1. rhombohedral Sc2InAlN4 (space group R-3m, no. 166), neutral N interstitial, 32-site supercell: PBEsol (remark: doubtful) total spin magnetic moment of the cell 0.123 μ_B, maximum local spin moment 0.033 μ_B